Simulation summary

With r²SCAN on r²SCAN+rVV10 geometries, we obtain for a surface Si atom (bonded to 3 Ge, and to Br of the adsorbate; 0.5 Å below the adsorbate-free surface's top heavy atom) beside reacted HBr (split into Br (on Si) and H (on Ge)) on clean p(2×2)-reconstructed Si0.5Ge0.5(100) surface with asymmetric dimers (adsorbed at an areal density of 0.82/nm²) (remark: one random arrangement of the alloy; other products may be lower) a Bader charge of Si (ground state) of 0.83 e and a Bader charge of Si (with the core hole, counting its charge) of -0.09 e.